At the PBEsol ΔSCF on r²SCAN+rVV10 geometries level, a C atom (in C7H6O; bonded to H, O and C, and to C of the surface) of reacted benzaldehyde (turned into C8H9O (with CH3 from the slab, on Si)) on α-cristobalite SiO2(101) slab terminated by 2.4 Me3SiO and 2.4 OH groups per nm² of surface (coverage 0.61 × 10¹⁴ cm⁻²) (remark: not checked against measurements; one of several forms of this termination; other products may be lower) shows a core-level C 1s binding-energy shift (relative to C bonded to H, O and C in gaseous benzaldehyde) of -1.65 eV.